DFT results

LDA gives In2Ca3O6 [I4/mmm] a computed bandgap energy of 0.99 eV.

HSEsol gives full-Heusler SnPd2Y a computed bandgap energy of 0.00 eV. Measurements on it find a band gap of 0 eV (D0_3 (BiF3 type), a metal, no gap).